{"formula": "Fd-3m Gd2Ti2O7(110) on top of Ama2 Sr2GeSe4(100), fit 2", "xc": "r²SCAN+rVV10", "W_sep [J m⁻²]": 1.04, "shortest interatomic distance across the interface [Å]": 2.47, "interfacial dipole [eV]": 0.137}
{"formula": "P-43m Cu3TaS4(110) on top of Fm-3m ThO2(110)", "xc": "r²SCAN+rVV10", "W_sep [J m⁻²]": 0.957, "shortest interatomic distance across the interface [Å]": 1.87, "interfacial dipole [eV]": 1.26}
{"formula": "WSeS/PtSSe bilayer", "xc": "r²SCAN+rVV10 with HSE06 band edges", "conduction band step from PtSSe to WSeS [eV]": -0.0868}
{"formula": "1L-MoS2 supported on Cu(110)", "xc": "r²SCAN+rVV10", "work per unit area to rigidly separate the interface [J m⁻²]": 1.11, "sheet-to-surface distance [Å]": 2.15, "WF of the contact [eV]": 4.47, "shift of the vacuum level caused by the 2D overlayer [eV]": 0.254}
{"formula": "Fm-3m Au(110) on P-3m1 CaZn2As2(0001)", "xc": "r²SCAN+rVV10 with HSE06 band edges", "remark": "this method failed a lab check: a barrier's change between two metals on one substrate", "electron Schottky barrier [eV]": 0.766, "hole Schottky barrier [eV]": 0.448}
{"formula": "Pbca HfO2(010)/R-3c TeO3(01-12) heterojunction", "xc": "r²SCAN+rVV10 with HSE06 band edges", "valence band step from TeO3 to HfO2 [eV]": 1.16, "conduction band step from TeO3 to HfO2 [eV]": 4.03}
{"formula": "I-42d ZnSiAs2(110) on Fd-3m Ge(110)", "xc": "r²SCAN+rVV10 with HSE06 band edges", "valence band step from Ge to ZnSiAs2 [eV]": -0.795, "conduction band step from Ge to ZnSiAs2 [eV]": 0.228}
{"formula": "α-ThSi2-type LaSi2", "xc": "r²SCAN", "net magnetization [Bohr magnetons per atom]": 0.00}
{"formula": "Fm-3m SrSe(100) on top of P42/mnm FeF2(001)", "xc": "r²SCAN+rVV10", "W_sep [J m⁻²]": 1.58, "shortest interatomic distance across the interface [Å]": 2.40, "interfacial dipole [eV]": -0.669}
{"formula": "Pm-3m ScAl3(110) deposited on Pnma MoO3(100)", "xc": "r²SCAN+rVV10 with HSE06 band edges", "remark": "this method failed a lab check: a barrier's change between two metals on one substrate", "electron Schottky barrier [eV]": 0.121, "hole Schottky barrier [eV]": 3.08}
{"formula": "R-3c Ni3C(01-12) on top of Fm-3m Cu(111)", "xc": "r²SCAN+rVV10", "W_sep [J m⁻²]": 3.91, "shortest interatomic distance across the interface [Å]": 2.38, "work function of Ni3C minus that of Cu [eV]": -0.0179}
{"formula": "P42/mnm MgF2(110) on top of F-43m TmNiSb(110), fit 2", "xc": "r²SCAN+rVV10", "W_sep [J m⁻²]": 1.26, "shortest interatomic distance across the interface [Å]": 2.15, "interfacial dipole [eV]": 0.266}
{"formula": "Fm-3m Pd(111) on top of P63mc InN(0001)A", "xc": "r²SCAN+rVV10", "remark": "this method failed a lab check: work of separation", "W_sep [J m⁻²]": 3.12}
{"formula": "Pnma Bi2S3(100)/Cmce P(010) heterojunction", "xc": "r²SCAN+rVV10 with HSE06 band edges", "valence band step from P to Bi2S3 [eV]": -1.50, "conduction band step from P to Bi2S3 [eV]": -0.266}
{"formula": "1L-SnSe supported on TiN(100)", "xc": "r²SCAN+rVV10 with HSE06 band edges", "remark": "the sheet didn't stay whole; this method failed a lab check: a barrier's change between two contacts, against spectra", "electron Schottky barrier [eV]": 0.0389, "hole Schottky barrier [eV]": 1.51}
{"formula": "trigonal Cd3STe2", "sg": "P3m1", "xc": "HSE06", "valence band complexity factor N_v*K* from HSE06": 1.8, "HSE06 hole effective mass along the lightest direction [m₀]": 0.21, "maximum effective mass of holes over all directions with the HSE06 hybrid functional [m₀]": 4.78, "minimum same-k energy spacing between the topmost valence band and the next near the valence band maximum in HSE06 [eV]": 0.33, "assured HSE06 complexity factor for holes": 1.8, "assured hole density-of-states effective mass (HSE06) [m₀]": 0.46}
{"formula": "Fm-3m TiC(100) on top of Fm-3m K2SnCl6(100)", "xc": "r²SCAN+rVV10", "remark": "this method failed a lab check: work of separation", "W_sep [J m⁻²]": 0.230}
{"formula": "Fm-3m PbSe(110)/Pm-3m BaZrO3(110) heterojunction, fit 2", "xc": "r²SCAN+rVV10 with HSE06 band edges", "valence band step from BaZrO3 to PbSe [eV]": 2.57, "conduction band step from BaZrO3 to PbSe [eV]": -1.80}
{"formula": "R-3m CdCN2(01-12)/P6322 BaAl2O4(10-10) heterojunction, fit 2", "xc": "r²SCAN+rVV10 with HSE06 band edges", "valence band step from BaAl2O4 to CdCN2 [eV]": 1.92, "conduction band step from BaAl2O4 to CdCN2 [eV]": -0.115}
{"formula": "Pnma Co2Si(001) on top of C2/m HgCdO2(11-1)", "xc": "r²SCAN+rVV10", "remark": "this method failed a lab check: work of separation", "W_sep [J m⁻²]": 2.03}
{"formula": "I4/m Ta4N5(001) on top of F-43m CdTe(110)", "xc": "r²SCAN+rVV10", "remark": "this method failed a lab check: work of separation", "W_sep [J m⁻²]": 0.653}
{"formula": "SrxCa1−xSnO3 (x = 0.5)–KxAg1−xTaO3 (x = 0.5) heterointerface grown on Sr0.5Ca0.5SnO3(001)", "xc": "a dielectric-dependent hybrid with spin–orbit coupling", "valence band step from K0.5Ag0.5TaO3 to Sr0.5Ca0.5SnO3 [eV]": -0.859, "theoretical bandgap of Sr0.5Ca0.5SnO3 [eV]": 4.62, "theoretical bandgap of K0.5Ag0.5TaO3 [eV]": 3.57}
{"formula": "P63/mmc Ti2InN(10-10) deposited on Fm-3m BaS(100)", "xc": "r²SCAN+rVV10 with HSE06 band edges", "remark": "this method failed a lab check: a barrier's change between two metals on one substrate", "electron Schottky barrier [eV]": 1.03, "hole Schottky barrier [eV]": 2.03}
{"formula": "Fm-3m Ni(100) on top of Fm-3m LiBr(100)", "xc": "r²SCAN+rVV10", "shortest interatomic distance across the interface [Å]": 2.61, "interfacial dipole [eV]": 1.71}
{"formula": "P63/mmc Ho(10-10) deposited on Pa-3 PtP2(100)", "xc": "r²SCAN+rVV10 with HSE06 band edges", "remark": "this method failed a lab check: a barrier's change between two metals on one substrate; 4f levels left out", "electron Schottky barrier [eV]": 0.961, "hole Schottky barrier [eV]": 0.796}
{"formula": "Fm-3m TiN(100) on F-43m YNiSb(100)", "xc": "r²SCAN+rVV10", "shortest interatomic distance across the interface [Å]": 1.86, "interfacial dipole [eV]": -0.782}
{"formula": "Fd-3m LaNi2(110) on F-43m AlAs(110)", "xc": "r²SCAN+rVV10 with HSE06 band edges", "remark": "this method failed a lab check: a barrier's change between two metals on one substrate", "electron Schottky barrier [eV]": 0.858, "hole Schottky barrier [eV]": 1.12}
{"formula": "Fm-3m PbS(100)/Cmcm BaZnOS(010) heterojunction", "xc": "r²SCAN+rVV10 with HSE06 band edges", "valence band step from BaZnOS to PbS [eV]": 1.26, "conduction band step from BaZnOS to PbS [eV]": -1.68}
{"formula": "Pnma LaYO3(100) on top of P63/mmc MoSe2(0001), fit 2", "xc": "r²SCAN+rVV10", "W_sep [J m⁻²]": 0.456, "shortest interatomic distance across the interface [Å]": 3.02, "interfacial dipole [eV]": -0.161}
{"formula": "I4/mcm TlInTe2(110)/P63mc BeO(10-10) heterojunction", "xc": "r²SCAN+rVV10 with HSE06 band edges", "valence band step from BeO to TlInTe2 [eV]": 3.98, "conduction band step from BeO to TlInTe2 [eV]": -4.70}
{"formula": "tetragonal Ag2GaAlS4 (silver gallium aluminum sulfide)", "sg": "I-4", "xc": "HSEsol", "net magnetization [Bohr magnetons per atom]": 0.00}
{"formula": "P63/mcm Hf5Ge3(10-10) on top of Im-3 IrP3(110)", "xc": "r²SCAN+rVV10", "remark": "this method failed a lab check: work of separation", "W_sep [J m⁻²]": 3.85}